Task: estimate the DFT-r2SCAN result for Mg2Co3Ga5 (C2/c).
Answer: electrons per atom (filled shells, Co 3d) 8.0, band centre from the Fermi level (filled shells, Co 3d) -1.69 eV, electrons per atom (filled shells, Ga 4s) 1.2, band centre from the Fermi level (filled shells, Ga 4s) -6.72 eV, electrons per atom (filled shells, Ga 4p) 2.5 and band centre from the Fermi level (filled shells, Ga 4p) -3.85 eV

Task: estimate the DFT-r2SCAN result for Sc6Rh5Ga (Immm).
Answer: electrons per atom (filled shells, Sc 3d) 1.8, band centre from the Fermi level (filled shells, Sc 3d) -2.45 eV, electrons per atom (filled shells, Rh 4d) 8.4, band centre from the Fermi level (filled shells, Rh 4d) -2.80 eV, electrons per atom (filled shells, Ga 4s) 1.3 and band centre from the Fermi level (filled shells, Ga 4s) -6.81 eV